We ran r2SCAN molecular dynamics on one impact of a neutral 25 eV Cl atom on Cl-Si(100)(2×1) with one Si-Cl bond on each dimer atom (incident along the normal, on a line that passes 1.91 Å from Si 1.2 Å below the top and 0.14 Å from Si 2.5 Å below the top, slab at 0 K, depths below the host's highest atom, negative above it) (remark: one trajectory, not a mean) and found that its instantaneous separation r between the projectile and its nearest neighbour at 33.3 fs is 2.76 Å, its instantaneous separation r between the projectile and its nearest neighbour at 38.6 fs is 2.34 Å, its instantaneous separation r between the projectile and its nearest neighbour at 51.7 fs is 1.49 Å, its instantaneous separation r between the projectile and its nearest neighbour at 90.5 fs is 2.63 Å, its instantaneous separation r between the projectile and its nearest neighbour at 257.4 fs is 2.36 Å and its instantaneous separation r between the projectile and its nearest neighbour at 383.4 fs is 2.18 Å.